DFT results

* monoclinic SrCa3Ti3VN8 [P2_1/m]: r2SCAN magnetic moment 0.0 μB/atom
* monoclinic Ni2SnTe3 [Pc]: r²SCAN+rVV10 magnetic moment 0.0 μB/atom
* tetragonal Mn2Ti7Nb2N9 [I4/mmm]: r2SCAN magnetic moment 0.0 μB/atom
* rhombohedral ZnMn2TeO6 [R3]: r²SCAN+U+rVV10 magnetic moment 0.0 μB/atom
* Mo9Ge [C2/m]: r2SCAN magnetic moment 0.0 μB/atom
* monoclinic Y2TiO5 [C2/m]: r2SCAN magnetic moment 0.0 μB/atom
* rhombohedral Co2CrOsO6 [R-3]: r²SCAN+U magnetic moment 0.6 μB/atom
* orthorhombic MgV2Se4 [Pmc2_1]: r²SCAN+rVV10 magnetic moment 0.6 μB/atom
* wadeite-type K2TiSi3O9: HSE06 magnetic moment 0.0 μB/atom
* rhombohedral Mg3TiO5 [R-3m]: r²SCAN+rVV10 magnetic moment 0.0 μB/atom
* tetragonal CaPb3OSe3 [P4/mmm]: r²SCAN+rVV10 magnetic moment 0.0 μB/atom
* tetragonal ordered AlSb0.5As0.5 [P-4m2]: r²SCAN+rVV10 magnetic moment 0.0 μB/atom